Computed values

[ωB97M-V/SMD//B3LYP-D4] the second transition state in the aqueous cleavage of the Al-As bond of Al(OH)2(H2O)-AsH2 (a cluster model of AlAs) by OH⁻, 3 further explicit waters, etchant at 1 mol/L, hydrolysis; at this point: H transfer: IAO net charge q(Al) of the central atom = 1.53 e, IAO atomic charge on the departing As atom = -0.46 e
[ωB97M-V/SMD//B3LYP-D4] intermediate minimum on the reaction profile for Al–Sb scission by OH⁻ in the water-solvated AlSb model cluster AlCl2(H2O)-SbH2, 3 further explicit waters, etchant at 1 mol/L, hydrolysis; at this point: with the bond broken and no new group other than water on the metal: IAO net charge q(Al) of the central atom = 1.25 e, IAO atomic charge on the departing Sb atom = -0.51 e